DFT results

We ran r2SCAN meta-GGA on AuHf3C2 [P63/mmc, No. 194] and found that its density is 13.87 g/cm³, its energy above competing phases is 16 meV/atom, its cohesive energy is 7.20 eV/atom and its states at Fermi level is 0.60 per eV per atom.
When V2CdO4 [I41/a, No. 88] is calculated with r2SCAN+U, the density is 5.59 g/cm³ and the energy above competing phases is -22 meV/atom. Measurements on V2CdO4 (Fd-3m) find a density of 5500 kg/m³.